Simulation summary

Formula	Symmetry	Method	ΔH_f [eV per atom]	experiment
monoclinic Tl2Pd5Te2Se4	#12	DFT-r2SCAN	-0.38	-
rhombohedral Li2GeWO6	#146	r²SCAN+rVV10	-2.21	-
rhombohedral Sr2CdAl3	#166	DFT-r2SCAN	-0.27	-
Sr2RuRh3	R-3m	DFT-PBEsol	-0.05	-
Nb3AsTe3	P63/m	r²SCAN+rVV10	-0.64	-
tetragonal Rb2CaCl4	#139	r²SCAN+rVV10	-2.52	-
Ag2ZnI4	Pmn21	r²SCAN+rVV10	-0.43	-
monoclinic TlNbOBr4	#5	r²SCAN+rVV10	-1.42	-
tetragonal MgIrSn4	#140	DFT-r2SCAN	-0.14	-
tetragonal SrY2S2F4	#107	optB86b-vdW	-3.42	-
orthorhombic strontium diiodide (SrI2)	#62	r²SCAN+rVV10	-1.94	SrI2 (SrI2 type): formation enthalpy = -561 kJ/mol
monoclinic KLaZr2O6	#8	DFT-r2SCAN	-3.47	-